{"compound": "wurtzite AlN", "space_group": "P63mc", "system": "Zr on Al's site next to a vacancy of Al, charge -1, spin 1/2, about C1 symmetry, nucleus: N with 4 Al at 1.89 to 1.90 Å, 2.89 Å from the atom with the most spin, the higher in isotropic coupling's size of 2 such", "method": "hybrid DFT (HSE06)", "principal ¹⁴N hyperfine value (smallest in size) [MHz]": 2.34, "principal ¹⁴N hyperfine value (middle in size) [MHz]": 2.34, "principal ¹⁴N hyperfine value (largest in size) [MHz]": 8.43, "core-polarization part of the isotropic ¹⁴N hyperfine coupling [MHz]": -1.83}
{"compound": "h-BN", "space_group": "P63/mmc", "system": "C on N's site next to O on N's site, at the measured lattice, charge +1, spin 1/2, about Cs symmetry, nucleus: N with 3 B at 1.42 to 1.46 Å, 2.52 Å from the atom with the most spin", "method": "hybrid DFT (HSE06)", "principal ¹⁴N hyperfine value (smallest in size) [MHz]": -0.30, "principal ¹⁴N hyperfine value (middle in size) [MHz]": -0.87, "principal ¹⁴N hyperfine value (largest in size) [MHz]": 3.85, "core-polarization part of the isotropic ¹⁴N hyperfine coupling [MHz]": -1.55}
{"compound": "wurtzite GaN", "space_group": "P63mc", "system": "interstitial Au, charge +2, spin 1/2, about Cs symmetry, nucleus: N with 4 Ga at 1.92 to 1.95 Å, 2.91 Å from the atom with the most spin, mean of 2 alike", "method": "hybrid DFT (HSE06)", "principal ¹⁴N hyperfine value (smallest in size) [MHz]": 2.01, "principal ¹⁴N hyperfine value (middle in size) [MHz]": 2.05, "principal ¹⁴N hyperfine value (largest in size) [MHz]": 7.39, "core-polarization part of the isotropic ¹⁴N hyperfine coupling [MHz]": -1.66}
{"compound": "beta-Si3N4", "system": "substitutional Cd impurity at the Si site, charge 0, spin 1, about Cs symmetry, nucleus: N with 2 Si at 1.71 Å and 1 Cd at 2.13 Å, 3.22 Å from the atom with the most spin", "method": "hybrid DFT (HSE06)", "principal ¹⁴N hyperfine value (smallest in size) [MHz]": -5.03, "principal ¹⁴N hyperfine value (middle in size) [MHz]": -5.47, "principal ¹⁴N hyperfine value (largest in size) [MHz]": 43.9, "core-polarization part of the isotropic ¹⁴N hyperfine coupling [MHz]": -16.3}